Simulation summary

Compound & Case & Method & Remark & Arrhenius activation energy of molecular desorption at 250 °C [eV] & log10 of the desorption prefactor of the molecularly adsorbed species in s⁻¹ at 250 °C & log10(k_des/s⁻¹) for molecular desorption at 150 °C & log10(k_des/s⁻¹) for molecular desorption at 250 °C \\
\hline
amorphous HfO₂ with 6.7 OH per 100 Å² of surface & tetrakis(dimethylamido)hafnium adsorbed on a full inhibitor layer of benzoic acid (bound by PhCOOH + OH* → C7H5O2* + H2O; 5.0 per nm²), less one molecule per cell,, 1.19 nm² periodic slab model & transition-state theory on r²SCAN+rVV10 & not checked against measurements; one patch of a glass that a learned potential made; with estimated vibrations & 0.64 & 19.1 & 11.4 & 12.9 \\